L12 Ni3Ge, uniaxially strained by +1.6% along [111] by PBEsol → calculated VBM–CBM gap 0.0 eV
TiSnO4 [Cmmm] by DD-RSH-CAM → calculated VBM–CBM gap 4.4 eV
calcium gold copper silicide (CaAuCuSi2) [I-4m2, No. 119], cell parameters taken from CaNiCuSi2 by HSE06 → calculated VBM–CBM gap 0.0 eV
R-niobium pentoxide, uniaxially strained by +1% along [010] by GW (G0W0@r²SCAN) → calculated VBM–CBM gap 3.7 eV; vs expt.: unstrained Nb2O5 (amorphous): band gap = 3.4 eV
potassium calcium bismuth iodide (KCaBiI6) [P312, No. 149], -0.8% equibiaxial strain in (0001) by DD-RSH-CAM → calculated VBM–CBM gap 4.5 eV
Mg2SnS3O [Cm, No. 8], [001]–[010] shear strain: +1.8% by r²SCAN+D3(BJ) → calculated VBM–CBM gap 0.8 eV
CsMg4PAs2 [P4/mmm], at 1.5 GPa by r²SCAN+D3(BJ) → calculated VBM–CBM gap 1.5 eV
Ta2AuZn intermetallic [Cmm2, No. 35] by HSE06 → calculated VBM–CBM gap 0.0 eV